bare wurtzite ZnO(10-10), surface Zn atom (bonded to 3 O, and to F of the adsorbate; 0.2 Å above the adsorbate-free surface's top heavy atom; one of 2 alike) beside reacted ClF3 (split into ClF2 (on O and Zn) and F (on Zn)), coverage 0.75 per nm² / r2SCAN ΔSCF on r2SCAN+rVV10 geometries (remark: its lab check passed, but had no case like this; other products may be lower) / Zn 2p3/2 CLS relative to the substrate component: 0.84 eV / ΔBE_initial(Zn 2p3/2) vs. substrate peak: 0.37 eV / ΔBE_final(Zn 2p3/2) vs. substrate peak: 0.47 eV